First-principles data

* Cs2CdPbF6 (Fm-3m), neutral Cd vacancy, 40-atom cell, from the pure elements: LDA (remark: doubtful: it includes the strain energy of another functional's geometry) E_f 5.14 eV
* AuBeSb (Cmc2_1), neutral Au-on-Sb antisite, 24 atoms per supercell, pure elements as reference: PBEsol E_f 0.52 eV
* Ru3Ta (Pm-3m), neutral O interstitial, 32-atom supercell, Ta-rich conditions: PBE (remark: doubtful: it includes the strain energy of another functional's geometry) E_f -0.71 eV
* Cd2PS6Sb, neutral S vacancy (3-fold site) in a sheet, 30 atoms per supercell, pure elements as reference: PBEsol E_f -0.06 eV
* Ge2As2Te5 (P-3m1), neutral Ge-on-As antisite, 36-atom cell, from the pure elements: LDA (remark: doubtful: it includes the strain energy of another functional's geometry) E_f -0.18 eV
* Sc2In2GaN5 (R3m), neutral N interstitial, 30-atom cell, from the pure elements: optB88-vdW (remark: doubtful: it includes the strain energy of another functional's geometry) E_f 3.23 eV
* ordered Sn0.2Ge0.8S0.2Te0.8 (Cm), neutral Sn-on-Ge antisite (site 4 of 4), 30 atoms per supercell, pure elements as reference: rVV10 E_f -0.25 eV
* ω-Ti, neutral H interstitial, 36 atoms per supercell, pure elements as reference: r2SCAN E_f -0.55 eV
* ordered In0.8Al0.2P0.2As0.8 (Cm), neutral In vacancy (site 1 of 4), 30 atoms per supercell, pure elements as reference: PET-MAD-S 1.6 (machine-learned potential) E_f 3.94 eV
* MoTaTe4 (P-6m2), neutral Mo-on-Ta antisite, 24 atoms per supercell, pure elements as reference: PET-OMAD-S (machine-learned potential) (remark: doubtful: it includes the strain energy of another functional's geometry) E_f 0.28 eV
* ordered Mg0.75Zn0.25S0.5Te0.5 (Cmm2), neutral Te vacancy, 32 atoms per supercell, pure elements as reference: PET-OMat-S (machine-learned potential) E_f 2.97 eV
* ordered Cd0.5Zn0.5Se (P-4m2), neutral Zn vacancy, referenced to the elemental phases, 32 atoms per supercell, biaxial ε∥ = +3% in (001): PBEsol E_f 3.25 eV